{"compound": "H/Si(111) at a coverage of one H on every top-layer Si atom", "system": "etch step (*Si)GeH2F + HCl(g) → *SiH + GeH2ClF(g) (HCl breaking the last Ge-Si back bond), simulation cell of 1.15 nm²", "method": "r²SCAN+rVV10", "length of the new Si-H bond in the product [Å]": 1.50}